Simulation summary

According to r2SCAN+U, NaMnVO$_{4}$ (space group Cmcm) has a magnetization M of 0.00 μ_B/atom.
At the DFT-r2SCAN level, Mn$_{2}$Pt$_{8}$Si$_{3}$ (space group I4/mmm) shows a magnetization M of 0.00 μ_B/atom.
According to DFT-r2SCAN, CsHoF$_{4}$ (space group C2/m) (remark: 4f moments left out) has a magnetization M of 0.00 μ_B/atom.
According to DFT-PBE, K$_{2}$PtO$_{2}$ (space group Immm) has a magnetization M of 0.00 μ_B/atom.
According to DFT-r2SCAN, KPtAs (space group P6$_{3}$/mmc) has a magnetization M of 0.00 μ_B/atom.
According to DFT-PBE, BaLaScO4 (space group Cmc21) has a magnetization M of 0.00 μ_B/atom.
At the r2SCAN+rVV10 level, Si$_{2}$H$_{6}$Te (disilyl telluride) (space group Fmm2) shows a magnetization M of 0.00 μ_B/atom.
According to r2SCAN+rVV10, ZnMnSe$_{2}$ (space group I$\bar{4}$2d) has a magnetization M of 0.00 μ_B/atom.
At the DFT-r2SCAN level, Lu$_{12}$Ni$_{2}$Sn$_{3}$ (space group I4/mmm) shows a magnetization M of 0.00 μ_B/atom.
At the DFT-PBE level, RhAl5 (space group I4/mcm) shows a magnetization M of 0.00 μ_B/atom.
At the DFT-r2SCAN level, Ti$_{3}$NiSi$_{3}$ (space group C2/m) shows a magnetization M of 0.00 μ_B/atom.
At the DFT-PBE level, Ta3Os5 (space group Cmmm) shows a magnetization M of 0.00 μ_B/atom.
According to r2SCANh, NbNSe (space group P2$_{1}$3) has a magnetization M of 0.00 μ_B/atom.
At the DFT-HSE06 level, CsMo3O8 (space group P-3m1) shows a magnetization M of 0.00 μ_B/atom.
At the DFT-r2SCAN level, ordered Cs$_{0.25}$K$_{0.75}$B$_{3}$H$_{8}$ (space group Pmm2) shows a magnetization M of 0.00 μ_B/atom.
According to DFT-PBEsol, Sr2BeCrN4 (space group Cmc21) has a magnetization M of 0.00 μ_B/atom.
According to DFT-r2SCAN, CuMgGaO$_{4}$ (space group Imma) has a magnetization M of 0.00 μ_B/atom.
At the DFT-r2SCAN level, ScNbIn2 (space group P4/mmm) shows a magnetization M of 0.00 μ_B/atom.
At the DFT-PBE level, Ca$_{2}$ScAlO$_{5}$ (space group Ima2) shows a magnetization M of 0.00 μ_B/atom.
According to DFT-PBE, Ni$_{9}$P$_{8}$ (space group Fm$\bar{3}$m) has a magnetization M of 0.00 μ_B/atom.
According to DFT-r2SCAN, BaHgSn (space group P$\bar{6}$m2) has a magnetization M of 0.00 μ_B/atom.
At the DFT-PBE level, Rb2Hg3Te4 (space group Ibam) shows a magnetization M of 0.00 μ_B/atom.
According to DFT-HSE06, BeSiO3 (space group Aem2) has a magnetization M of 0.00 μ_B/atom.
According to DFT-PBE, TbNiGa$_{2}$ (space group Cmmm) (remark: 4f moments left out) has a magnetization M of 0.00 μ_B/atom.